Calculated properties

[a mean-field microkinetic model on rev-vdW-DF2 (worse than guessing on published processes)] thermal ALD of Mo2N on Mo/N-terminated β-Mo2N(001) from Mo(CO)6, then (CH3)2NNH2, doses: 10 Pa for 2 s then 100 Pa for 10 s, with 5 s purges (remark: this model missed its lab check; the model lacks some of a nitride's states, so a lack of growth may be false; growth from the precursor alone may be false; the model has no sink for the precursor's carbon, so any that stays limits growth; saturation is unsure, as dense layers rebuild the surface; no growth of Mo2N, with solid C favoured; that may be false, as this functional puts deposition too far uphill): net Mo GPC at 100 °C = 0.00 atoms/nm², net N GPC at 100 °C = 0.00 atoms/nm², net Mo GPC at 200 °C = 0.00 atoms/nm², net N GPC at 200 °C = 0.0064 atoms/nm²